crystal & system & theory & widest angle at cobalt between Co–C and Co–N bonds [°] \\
\hline
gaseous Co(CO)2(NO)(CNMe) & name: dicarbonyl(methyl isocyanide)(nitrosyl)cobalt & ωB97X-D3(BJ) & 117 \\